Interstitial Co (Co_i) in m-hafnium oxide (charge 0, spin 1/2, about C1 symmetry, nucleus: Hf with 7 O at 2.06 to 2.28 Å and 1 Co at 2.71 Å, 2.71 Å from the atom with the most spin) was studied in HSE (remark: hardly checked against measurements for such a metal; the orbital term is left out, and may be large; the isotropic part lacks core polarization), where its principal component of A(¹⁷⁷Hf) with the smallest absolute value equals -0.31 MHz, its principal component of A(¹⁷⁷Hf) with the second-largest magnitude equals -0.79 MHz and its hafnium-177 hyperfine interaction tensor eigenvalue farthest from zero equals -13.9 MHz.